Computed values

compound, case, functional, mixing energy relative to isostructural GeTe and GeSe sheets [meV atom⁻¹]
ordered GeTe0.625Se0.375, isolated sheet, PET-OMAD-S (machine-learned potential), 4.573